Simulation summary

| crystal | case | theory | remark | formation energy relative to 0.875 perovskite BaTiO3 + 0.125 perovskite LaGaO3 [meV per formula unit] |
|---|---|---|---|---|
| 8-formula-unit BaTiO3 perovskite supercell with 1 La substituted for Ba and 1 Ga for Ti | quasi-random site occupation (one cell), zero-stress geometry | LDA | not checked against measurements | 12.5 |